Calculated properties

With r²SCAN, we obtain for an O atom (bonded to 2 In and 1 Zn at 1.90 to 2.12 Å) in amorphous oxide with a metal composition of In:Ga:Zn = 1:1:4 (sample 2, generated by quenching, no defect introduced) (remark: such values missed their lab check; a learned potential made the glass) a quadrupole coupling C_Q of ¹⁷O of 4.39 MHz and a field-gradient asymmetry η of 0.48.
Calculations on an O atom (bonded to 3 In and 1 Ga; 3.86 Å from the defect) at interstitial H (charge -1; as H on metal; nearest metals In at 1.8 Å, In at 2.2 Å, Zn at 2.4 Å, In at 2.5 Å and In at 3.1 Å) in amorphous oxide with a metal composition of In:Ga:Zn = 4:2:3 with LAK on r2SCAN geometries (remark: such values missed their lab check; a learned potential made the glass; usually not the lowest form at this charge) yield a quadrupole coupling C_Q of ¹⁷O of 1.45 MHz.